Calculations on orthorhombic AuC3N3Zn [#46] with PBE0 yield an electronic band gap at the PBE0 level of 6.05 eV. Calculations on orthorhombic perovskite yttrium cobaltite with PBE0 yield an electronic band gap at the PBE0 level of 3.94 eV. With PBE0, we obtain for SbAsO4 [P21/m] an electronic band gap at the PBE0 level of 5.43 eV. Calculations on BNH2 [R3m] with PBE0 yield an electronic band gap at the PBE0 level of 7.91 eV.